We ran DFT-PBEsol on In2P2Sr in R-3m (remark: doubtful: the gap is so narrow that the bands may be inverted) and found that its me* is 0.05 m_0. When HScTe in P-6m2 is calculated with DFT (LDA) (remark: doubtful), the me* is 0.29 m_0.